1. KNaTa2Se6 (space group P4/mmm): PBEsol (remark: doubtful) density of states within about 0.2 eV of the Fermi level 0.380 states/eV per atom